Crystal; Space group; Functional; Result
LaRhGa4Ge2; P4/mmm; r2SCAN; "5d orbital population per La atom (occupied states) 2.1; DOS-weighted average of E − E_F over occupied La 5d states -2.96 eV; 4f orbital population per La atom (occupied states) 0.2; DOS-weighted average of E − E_F over occupied La 4f states -1.28 eV; 4d orbital population per Rh atom (occupied states) 8.4; DOS-weighted average of E − E_F over occupied Rh 4d states -2.85 eV"
orthorhombic Hf2P; Pnnm; r2SCAN; average volume per atom 18.3 A^3/atom